compound; symmetry; case; method; remark; result
Cu3NiO4; Fmmm; -; MACE-MPA-0 (machine-learned potential); -; "VRH shear modulus G 31.35 GPa; Hill-averaged Young's modulus 87.06 GPa; largest normal-mode wavenumber at the simulation cell's Brillouin-zone center 482.6 cm-1; alloy formation enthalpy from the P42/mmc parent compounds CuO and NiO -24.40 meV atom⁻¹; ν_H 0.388; longitudinal wave velocity of the polycrystalline aggregate 5.400 km s⁻¹"
La2PdGa(110) slab; P4/mmm; film 12.9 angstroms in thickness; r2SCAN+SOC; -; average DOS within approximately ±0.2 eV of the Fermi level 0.728 states/eV per atom
YTlGeBr6(11-20) slab; P312; film 10.8 angstroms in thickness; r²SCAN; -; surface energy 0.18 J m-2
MgPbSn2Te4; P2/m; Bi on the Pb site (BiPb), 1 out of 4; N12; doubtful: it includes the strain energy of another functional's geometry; substitutional energy 0.57 eV
TaNbCoSi2; Imm2; -; HSE06; -; "average DOS within approximately ±0.4 eV of the Fermi level 0.425 states/eV per atom; VRH shear modulus G 147.8 GPa; Hill-averaged Young's modulus 367.2 GPa; alloy formation enthalpy from the Immm parent compounds Nb2CoSi2 and Ta2CoSi2 -2.055 meV atom⁻¹; ν_H 0.242; longitudinal wave velocity of the polycrystalline aggregate 6.811 km s⁻¹"
Cr3Pd2; I4/mmm; (110) surface, 3.9 Å film; PBEsol; -; surface energy 2.31 J m-2
MnCo2Al3(110) slab; P4/mmm; film 4.0 angstroms in thickness; PBEsol; -; surface energy 2.34 J m-2
Sc2SbSe; Pmmn; -; PBEsol; -; mean atomic volume 22.6 Å³/atom
TiCo2Al2(11-20) slab; R3m; film 8.2 angstroms in thickness; r²SCAN; doubtful: the cells may differ in a second way, such as a distortion that only some of them made, so their differences needn't come from the stated change; "average DOS within approximately ±0.2 eV of the Fermi level 0.675 states/eV per atom; spin polarisation in the vicinity of the Fermi level -18.74 %; maximum local spin moment 1.382 μ_B"
Sc2NiAl4Si2; -; thin film exposing the (001) face, slab thickness of about 9 Å, surface indexed in the ordered cell; r²SCAN; -; vacuum work function 3.17 eV
Pt10GeSi4; C2/m; -; MS1; -; average DOS within approximately ±0.4 eV of the Fermi level 0.259 states/eV per atom
Hf2VTe6; C2/m; 2D form, 2-layer-thick film; r2SCAN+D3(BJ); -; "nearest-neighbor distance averaged over all atoms 2.815 Å; thickness between the outermost atoms 10.59 Å; average spacing between neighboring layers 7.004 Å"
La3CuGeS7; P6_3; P on the S site (PS) (site 2 of 3), 1 out of 14; r²SCAN; -; substitutional energy 2.84 eV
CrF5; Pbcm; Mn on the Cr site (MnCr), 1 out of 4; r2SCAN+rVV10; -; "total spin moment m_s of the cell 5 μ_B; maximum local spin moment 1.895 μ_B"
CuZn2P2O8(001) slab; P-1; film 12.3 angstroms in thickness; r2SCAN+D3(BJ); -; theoretical energy band gap 1.65 eV
Al5NP4; I-4; neutral antisite P on the Al sublattice (PAl) (next to 4 P), 30-atom supercell, referenced to the pure elements; SevenNet-0+D3(BJ) (machine-learned potential); -; formation energy 1.51 eV
CsCl-type RhIn; Pm-3m; Zr on the In site (ZrIn), 6.25% Zr substitution; PBEsol; -; average DOS within approximately ±0.4 eV of the Fermi level 0.514 states/eV per atom
In4PAs2Sb; I-4; neutral As-on-Sb antisite, 32-atom cell; HSE06; -; "theoretical largest energy gap near the Fermi level 0.390 eV; theoretical energy separation between the highest filled and lowest empty states 0.390 eV"
Co2AsTe2; P6_3/mmc; 2D form, 1L; LDA; -; theoretical energy band gap 0.00 eV
V3SeS3; Cm; -; MS-PBEl; -; "average DOS within approximately ±0.4 eV of the Fermi level 0.435 states/eV per atom; spin polarisation in the vicinity of the Fermi level 72.09 %; maximum local spin moment 2.251 μ_B"
RbFeS2O8; P-3; neutral antisite Fe on the S sublattice (FeS), calculated in a cell of 36 atoms; r²SCAN; not the ground state; "total spin moment m_s of the cell 17 μ_B; maximum local spin moment 4.061 μ_B"
BaCuGe3; I4mm; (100) surface, 9.0 Å film; r²SCAN; -; surface energy 0.65 J m-2
YHfIr2; P4/mmm; -; PBEsol; -; "average DOS within approximately ±0.2 eV of the Fermi level 0.625 states/eV per atom; avg. Fermi velocity v_F 3.809 10⁵ m/s; VRH shear modulus G 57.30 GPa; Hill-averaged Young's modulus 154.7 GPa; c11 228.9 GPa; c12 130.8 GPa"
Hf3TiNb2CoSb2; Amm2; -; r²SCAN; -; mean bond length at the Nb site for 13-fold coordination 3.127 Å
Be12Pd; I4/mmm; neutral Pd monovacancy (VPd), beryllium-rich, 52 atoms/cell; PBEsol; -; formation energy 3.00 eV
Mg4Ag3; R-3; neutral Mg monovacancy (VMg) (next to 6 Ag and 8 Mg), calculated in a cell of 28 atoms; PBEsol; -; average DOS within approximately ±0.4 eV of the Fermi level 0.318 states/eV per atom
ZrNiGe; P6_3mc; -; SevenNet-0 (machine-learned potential); -; formation enthalpy -0.78 eV atom⁻¹
Ru3Ir2Ni(11-20) slab; P3m1; film 6.7 angstroms in thickness; HSE06; -; average DOS within approximately ±0.2 eV of the Fermi level 0.886 states/eV per atom
KAuCdS2; P2/c; -; vdW-DF-C09; -; orientationally averaged effective hole mass (harmonic average) 0.857 m_e
Sr2ScBiO6; R-3; -; r²SCAN; -; electron effective mass m* 0.63 m_e
CrFePt6; P4/mmm; -; r²SCAN; -; "average DOS within approximately ±0.4 eV of the Fermi level 0.921 states/eV per atom; spin polarisation in the vicinity of the Fermi level 29.06 %; maximum local spin moment 3.549 μ_B"
WMn2Si; P4/mmm; As substituting for Si, 1 in 8; r²SCAN; doubtful; substitutional energy 1.44 eV